First-principles data

## MnNiO2 in Cmmm, at 8 GPa
PBEsol results
net magnetization: 1.08 Bohr magnetons per atom